Al1 Ga1 N3 Y1 in Cm (Cm order with 29% unlike pairs) was studied in PET-MAD-S 1.6 (machine-learned potential), where its relative energy taking the Cm atomic ordering with 57% unlike-species pairs as zero equals 0.757 meV atom⁻¹.